DFT results

DFT-HSE06 predicts that aluminum replacing silicon at the interface between NiSi(010) and Si(001) (impurity sheet density 1.69×10¹⁴ cm⁻²) (remark: an idealized interface; the same calculation in r2SCAN failed its lab check) has a segregation energy (from the interior of Si) of -1.78 eV, a segregation energy (from the interior of NiSi) of -0.20 eV, a partition energy (inside NiSi less inside Si) of -1.59 eV and a shift of the electron barrier (doped less clean) of 0.02 eV. DFT-r2SCAN predicts that arsenic replacing silicon at the interface between TaSi$_2$(10$\bar{1}$0) and Si(001) (impurity sheet density 1.12×10¹⁴ cm⁻²) (remark: the contact is strongly strained; the reference site may not be converged; an idealized interface; this method failed its lab check) has a segregation energy (from the interior of Si) of -0.79 eV, a segregation energy (from the interior of TaSi2) of -1.01 eV and a partition energy (inside TaSi2 less inside Si) of 0.22 eV. DFT-HSE06 gives substitutional Si on the Ge site at the GeO$_2$/Ge(111) interface (impurity sheet density 1.79×10¹⁴ cm⁻²) (remark: an idealized interface; this method failed its lab check) a segregation energy (from the interior of Ge) of -3.70 eV and a potential step from the dopant (rise of GeO2's bands against Ge's) of 0.11 eV. DFT-HSE06 gives nitrogen replacing germanium or silicon at the interface between the Ge layer and the Si$_{0.25}$Ge$_{0.75}$(001) substrate (impurity sheet density 1.59×10¹⁴ cm⁻²) (remark: another sort of site lies lower; the alloy is an ordered stand-in) a segregation energy (from the interior of Si0.25Ge0.75) of 0.00 eV, a segregation energy (from the interior of Ge) of -0.15 eV and a partition energy (inside Ge less inside Si0.25Ge0.75) of 0.15 eV. DFT-HSE06 predicts that the Si$_{0.5}$Ge$_{0.5}$/Si(111) heterojunction with Pb on an interfacial Ge or Si site (impurity sheet density 1.95×10¹⁴ cm⁻²) (remark: the alloy is an ordered stand-in) has a segregation energy (from the interior of Si) of -0.05 eV, a segregation energy (from the interior of Si0.5Ge0.5) of -0.08 eV, a partition energy (inside Si0.5Ge0.5 less inside Si) of 0.02 eV and a shift of the band offsets (Si0.5Ge0.5 less Si) of -0.01 eV. DFT-r2SCAN gives Al- or Ga-site Zn at the AlAs-on-GaAs(001) interface (impurity sheet density 0.78×10¹⁴ cm⁻²) a segregation energy (from the interior of GaAs) of 0.05 eV and a segregation energy (from the interior of AlAs) of -0.24 eV. DFT-r2SCAN predicts that nitrogen replacing carbon at the interface of TiC(111) with 4H-SiC(000$\bar{1}$) (impurity sheet density 3.05×10¹⁴ cm⁻²) (remark: a lone dopant may differ; an idealized interface; this method failed its lab check on Si and Ge) has a segregation energy (from the interior of 4H-SiC) of -1.92 eV, a segregation energy (from the interior of TiC) of 0.58 eV, a partition energy (inside TiC less inside 4H-SiC) of -2.50 eV and a shift of the electron barrier (doped less clean) of 0.03 eV. DFT-r2SCAN gives tin replacing silicon at the interface between WSi$_2$(110) and Si(111) (impurity sheet density 0.49×10¹⁴ cm⁻²) (remark: the contact is strongly strained; an idealized interface; this method failed its lab check) a segregation energy (from the interior of Si) of -0.23 eV and a segregation energy (from the interior of WSi2) of -2.45 eV. DFT-r2SCAN gives B on the shared Ge/Si sublattice at the interface of NiSi$_{0.5}$Ge$_{0.5}$(10$\bar{1}$) with Si$_{0.5}$Ge$_{0.5}$(111) (impurity sheet density 0.94×10¹⁴ cm⁻²) (remark: an idealized interface; this method failed its lab check) a segregation energy (from the interior of Si0.5Ge0.5) of -0.62 eV and a segregation energy (from the interior of NiSi0.5Ge0.5) of -0.96 eV. DFT-r2SCAN predicts that gallium replacing silicon at the interface between NiSi(101) and Si(111) (impurity sheet density 0.97×10¹⁴ cm⁻²) (remark: an idealized interface; this method failed its lab check) has a segregation energy (from the interior of Si) of -0.99 eV, a segregation energy (from the interior of NiSi) of -0.43 eV and a shift of the electron barrier (doped less clean) of 0.06 eV. DFT-r2SCAN predicts that La substituting for Ti at the C54-TiSi$_2$(010)/Si(001) interface (impurity sheet density 1.35×10¹⁴ cm⁻²) (remark: the contact is strongly strained; a lone dopant may differ; an idealized interface; this method failed its lab check) has a segregation energy (from the interior of C54-TiSi2) of -3.24 eV. DFT-r2SCAN gives Si→B substitution at the CoSi$_2$/Si(111) interface (type A) (impurity sheet density 1.95×10¹⁴ cm⁻²) (remark: another sort of site lies lower; a nearly equal site gives another shift; the contact is strongly strained; the reference site may not be converged; a lone dopant may differ; an idealized interface; this method failed its lab check) a segregation energy (from the interior of Si) of -0.47 eV, a segregation energy (from the interior of CoSi2) of -0.97 eV and a partition energy (inside CoSi2 less inside Si) of 0.50 eV. DFT-r2SCAN gives H as an interstitial at the interface of SiO2 on Si(111), graded model (1.95×10¹⁴ per cm²) (remark: another sort of site lies lower; an idealized interface; this method failed its lab check) a segregation energy (from the interior of Si) of -0.15 eV. DFT-r2SCAN predicts that Sn in place of Si at the interface of TiSi(101) on Si(001) (0.84×10¹⁴ per cm²) (remark: an idealized interface; this method failed its lab check) has a segregation energy (from the interior of Si) of -0.25 eV, a segregation energy (from the interior of TiSi) of -1.50 eV and a shift of the electron barrier (doped less clean) of -0.02 eV. DFT-HSE06 gives S substituting for Ge or Si at the CoSi$_2$(001)/Si$_{0.5}$Ge$_{0.5}$(001) interface (impurity sheet density 1.62×10¹⁴ cm⁻²) (remark: another sort of site lies lower; a nearly equal site gives another shift; the contact is strongly strained; a lone dopant may differ; an idealized interface; the same calculation in r2SCAN failed its lab check) a segregation energy (from the interior of Si0.5Ge0.5) of -1.68 eV, a segregation energy (from the interior of CoSi2) of -0.69 eV and a partition energy (inside CoSi2 less inside Si0.5Ge0.5) of -1.00 eV. DFT-HSE06 predicts that Sb replacing Si at the interface between Si(110) and SiO$_2$, abrupt interface structure (impurity sheet density 1.59×10¹⁴ cm⁻²) (remark: a nearly equal site gives another shift; an idealized interface; this method failed its lab check) has a segregation energy (from the interior of Si) of 0.01 eV.